Within RPBE ΔSCF on r²SCAN+rVV10 geometries, a C atom (in C2H5; bonded to 3 H and C; one of 2 alike) of the adsorbed product of the step ZnEt* → Zn* + Et* (earlier: ZnEt2 dissociates at its bond to Et) on bare TiN (100) substrate (adsorbed at a surface density of 0.86 × 10¹⁴ per cm²) (remark: its lab check passed, but had no case like this; the product may have lower forms) is found to have a C 1s core-level binding energy (CLBE, Fermi-level reference, aligned to one measured peak) of 284.99 eV.